TaZr5C4Si2 [P-3m1] was studied in PBE (remark: doubtful: it includes the strain energy of another functional's geometry), where its formation energy equals -0.85 eV per atom. Ti3Al5 [Pmmm, No. 47] (biaxially strained by +3% in the (010) plane) was studied in PW91, where its density of states within about 0.2 eV of the Fermi level equals 0.654 states/eV per atom.